Calculated properties

## HfMg<sub>2</sub>O<sub>4</sub> (space group No. 12), at 300 kelvin
r²SCAN results
lattice thermal conductivity: 13 W/(m K)
isotopically pure lattice thermal conductivity: 14 W/(m K)
lattice thermal conductivity in 100 nm grains: 6.6 W/(m K)
lattice thermal diffusivity: 5.6 mm²/s
isochoric heat capacity: 2.42 MJ/(m³ K)
heat capacity weighted anharmonic linewidth percent of frequency: 1.9